Relaxed structures from a DFT study of the reaction O-Ta(NMe2)4* + H2O2 → O-Ta(NMe2)3(OOH)* + HNMe2 (co-reactant's ligand exchange; following O-H* + Ta(NMe2)5 → O-Ta(NMe2)4* + HNMe2; the grafted Ta is bonded to one O of the surface) on α-cristobalite SiO2(101) with 4.9 single silanols per nm²

They can include metastable forms, forms that only their symmetry keeps from distorting, and reference structures, such as a clean host or a free molecule. Many lattices were held, and may come from another functional. Learned potentials proposed many of the starting structures, and made any amorphous part.

A slab (6 C, 34 H, 3 N, 66 O, 32 Si and 1 Ta atoms), relaxed in r2SCAN+rVV10 with the first 40 atoms held:
142
Lattice="12.8567 0 0 -2.0524 12.6918 0 0 0 27.5" pbc="T T F"
H 7.08 2.814 6
H 3.353 5.987 6
H -0.375 9.16 6
H 8.755 12.333 6
H 1.73 0.184 6.474
H 10.859 3.357 6.474
H 7.132 6.53 6.474
H 3.405 9.703 6.474
O 5.86 1.102 7.332
O 2.133 4.275 7.332
O 11.262 7.448 7.332
O 7.535 10.621 7.332
Si 6.589 2.542 7.355
Si 2.862 5.715 7.355
Si -0.866 8.888 7.355
Si 8.264 12.061 7.355
Si 2.254 0.294 7.843
O 9.266 0.518 7.774
Si 11.383 3.467 7.843
O 5.539 3.691 7.774
Si 7.656 6.64 7.843
O 1.812 6.864 7.774
Si 3.929 9.813 7.843
O 10.942 10.037 7.774
O 0 2.816 7.898
O 9.129 5.989 7.898
O 5.402 9.162 7.898
O 1.675 12.335 7.898
Si 5.232 0.017 8.345
O 2.383 1.84 8.29
Si 1.505 3.19 8.345
O 11.512 5.013 8.29
Si 10.634 6.363 8.345
O 7.785 8.186 8.29
Si 6.907 9.536 8.345
O 4.058 11.358 8.29
O 7.806 2.577 8.414
O 4.078 5.75 8.414
O 0.351 8.923 8.414
O 9.48 12.096 8.414
Si 10.778 11.24 8.846
Si 9.107 1.72 8.851
O 10.408 2.677 8.865
Si 5.375 4.887 8.852
O 6.678 5.845 8.869
Si 1.651 8.068 8.855
O 2.957 9.018 8.867
O -0.772 12.19 8.868
O 5.29 0.674 9.811
O 1.557 3.836 9.821
O 10.649 6.984 9.837
O 6.897 10.15 9.846
O 8.937 1.131 10.344
O 5.158 4.269 10.33
O 10.548 10.672 10.338
O 1.449 7.529 10.368
Si 4.645 0.369 11.249
O 0.114 2.144 11.204
O 1.861 11.615 11.181
Si 0.9 3.559 11.262
O 9.197 5.352 11.298
Si 10.011 6.752 11.302
Si 6.311 9.911 11.332
O 5.529 8.491 11.364
O 3.563 1.523 11.585
O -0.112 4.762 11.617
O 9.028 7.977 11.665
O 5.286 11.095 11.738
Si -1.742 10.866 11.84
Si 9.444 1.356 11.866
Si 5.667 4.431 11.859
Si 1.957 7.688 11.898
O -0.267 10.224 11.946
O 7.144 3.811 12.044
O 10.914 0.729 12.103
O 3.424 7.046 12.074
O 9.569 2.924 12.229
O 5.774 5.99 12.248
O -1.596 12.428 12.237
Si 12.46 1.104 12.344
Si 1.249 10.629 12.314
O 5.805 0.429 12.364
O 2.058 3.54 12.394
Si 8.661 4.257 12.371
O 11.193 6.731 12.408
Si 4.974 7.379 12.403
O 2.08 9.24 12.366
O 7.506 9.941 12.418
Si 3.361 2.643 12.736
O 8.401 0.596 12.834
O 4.644 3.626 12.828
Si -0.34 5.878 12.77
Si 8.842 9.113 12.813
Si 5.074 12.29 12.816
O 0.919 6.895 12.856
O 10.121 10.1 12.851
O 1.33 11.443 13.724
O -0.177 1.799 13.808
O 8.719 4.851 13.88
O 5.212 7.847 13.934
H 0.735 1.776 14.134
O 3.036 1.883 14.146
H 3.267 0.941 14.156
H -0.445 4.2 14.236
O -0.609 5.151 14.199
H 9.569 5.171 14.203
H 5.311 8.786 14.225
O 8.718 8.481 14.296
O 4.803 11.742 14.296
H 7.869 8.1 14.54
H 1.874 11.088 14.46
H 6.753 1.409 14.615
H 3.147 8.618 15.21
H 1.392 8.863 15.176
H 5.406 2.29 15.349
O 5.528 9.793 15.537
C 6.306 1.699 15.559
C 2.299 9.001 15.779
H 5.412 7.961 15.974
H 7.017 2.353 16.083
N 2.476 10.421 16.109
Ta 4.263 11.273 16.115
H 0.399 10.781 16.223
N 5.977 0.542 16.385
O 5.537 8.733 16.555
H 2.191 8.402 16.693
C 1.308 10.953 16.812
H 1.413 12.027 16.973
H 4.563 1.648 17.483
C 5.461 1.041 17.66
H 1.183 10.458 17.784
H 6.292 12.581 17.847
N 4.819 11.089 18.008
H 6.199 1.688 18.155
H 5.205 0.226 18.338
H 3.497 9.527 18.5
C 5.963 11.802 18.542
H 6.808 11.121 18.717
C 4.33 10.084 18.934
H 5.116 9.363 19.189
H 5.712 12.283 19.498
H 3.985 10.561 19.864
